First-principles data

Q: What does DFT (r2SCAN) give for ZnSc6S5 in C2/m?
A: The enthalpy of formation is -1.81 eV/atom.

Task: estimate the hybrid DFT (HSE06) result for C4H14N2O10Te2V2 in P21/c.
Answer: calculated smallest direct gap 4.34 eV and calculated SOC-corrected band gap 4.29 eV

Q: What does DFT (r2SCAN) give for Th5Ge4As in I4/m?
A: The size of the As NMR quadrupolar coupling CQ is 7.77 MHz and the highest-frequency As NQR line is 3.89 MHz.

Q: What does DFT (r2SCAN) give for Y3Pd12Sn in P4/mmm?
A: The per-atom electron population of the occupied Sn(5p) states is 2.3 and the band center ε_5p − EF of occupied Sn states is -4.32 eV.

Q: What does DFT (r2SCAN) give for SrAgInF6 in P42nm?
A: The EFG Vzz (Ag) is 3.38 ×10²¹ V/m², the Ag-site field-gradient asymmetry parameter is 0.83, the EFG Vzz (Sr) is 4.72 ×10²¹ V/m², the Sr-site field-gradient asymmetry parameter is 0.09, the size of the Sr NMR quadrupolar coupling CQ is 34.8 MHz and the highest-frequency Sr NQR line is 5.80 MHz.

Task: estimate the r²SCAN+U result for CaCo(SeO4)2 in R-3.
Answer: EFG Vzz (Ca) -0.22 ×10²¹ V/m², Ca-site field-gradient asymmetry parameter 0.00, size of the Ca NMR quadrupolar coupling CQ 0.215 MHz, highest-frequency Ca NQR line 0.046 MHz, EFG Vzz (Co) 9.43 ×10²¹ V/m² and Co-site field-gradient asymmetry parameter 0.00

Q: What does DFT (r2SCAN) give for Na3Sn2ClF6 in R-3c?
A: The Pugh's ratio B/G is 2.00, the longitudinal acoustic velocity is 3.22 km/s, the transverse elastic wave velocity vt is 1.76 km/s, the mean sound speed is 1.96 km/s, the characteristic Debye temperature Θ is 228 K and the minimum lattice thermal conductivity is 0.57 W m-1 K-1.

Task: estimate the DFT (r2SCAN) result for ScW2 in P63/mmc (remark: metallic, and in good metals electrons carry most of the heat).
Answer: Pugh's ratio B/G 3.04, longitudinal acoustic velocity 4.66 km/s, transverse elastic wave velocity vt 2.23 km/s, mean sound speed 2.51 km/s, characteristic Debye temperature Θ 283 K and minimum lattice thermal conductivity 0.73 W m-1 K-1

Q: What does r²SCAN+rVV10 give for K2CaSnBr6 in R3?
A: The mean K Bader volume is 22.6 Å3, the mean Ca Bader volume is 13.8 Å3, the mean Sn Bader volume is 23.3 Å3 and the mean Br Bader volume is 43.3 Å3.

Task: estimate the DFT (r2SCAN) result for La5In3O in I4/mcm.
Answer: avg. Bader charge (La) 1.34 e, avg. Bader charge (In) -1.76 e and avg. Bader charge (O) -1.41 e

Q: What does hybrid DFT (HSE06) give for AgHg2NpO6 in P-1?
A: The calculated smallest direct gap is 1.79 eV, the calculated SOC-corrected band gap is 1.50 eV and the calculated minimum direct band gap with spin-orbit coupling is 1.52 eV.

Q: What does r²SCAN+rVV10 give for C7H11NO8Sr in P-1?
A: The bulk elastic modulus is 32 GPa.

Task: estimate the DFT (r2SCAN) result for Yb3TlN in Pm-3m.
Answer: bare conduction-electron plasma energy Ep 2.13 eV, energy of the lowest plasmon mode 8.71 eV, opaque-surface solar absorptance α_sol 60 %, VLT (10 nm film) 43 % and ⟨ε2^inter⟩ (800–2500 nm) 14

Task: estimate the DFT (r2SCAN) result for Ca2BiInO6 in R-3.
Answer: electron band mass 0.46 mₑ

Q: What does DFT (r2SCAN) give for silver indium diphosphate in P21/c?
A: The avg. Bader charge (Ag) is 0.76 e, the avg. Bader charge (In) is 2.15 e, the avg. Bader charge (P) is 3.88 e and the avg. Bader charge (O) is -1.53 e.

Task: estimate the DFT (r2SCAN) result for Sr6CdHf(BO3)6 in R-3.
Answer: C15 10.9 GPa